Simulation summary

At the hybrid DFT (HSE06) level, the F<sub>O</sub> defect in cubic yttria (charge 0, spin 1/2, about C1 symmetry, nucleus: Y with 6 O at 2.24 to 2.37 Å, 3.72 Å from the atom with the most spin) (remark: hardly checked against measurements for such a metal; this charge is never the stable one; the orbital term is left out, and may be large; the isotropic part lacks core polarization) shows a ⁸⁹Y principal hyperfine coupling constant (smallest in magnitude) of -17.9 MHz, an intermediate-magnitude principal component of A(⁸⁹Y) of -18.9 MHz and a ⁸⁹Y principal hyperfine coupling constant (largest in magnitude) of -26.5 MHz.